Task: estimate the HSE06 hybrid DFT result for a substitutional manganese impurity (Mn_Ge) in diamond-cubic germanium in Fd-3m, No. 227 (neutral, 3 unpaired electrons) (remark: from a small supercell, whose images affect the defect strongly).
Answer: nearest-neighbor Mn–Ge distance 2.48 Å, k_stretch(Mn–Ge) for the nearest Ge 6.8 eV/Å², Mn–Ge distance (2nd to 4th nearest Ge atoms) 2.50 Å and Mn–Ge stretching force constant for the 2nd to 4th nearest Ge atoms 5.2 eV/Å²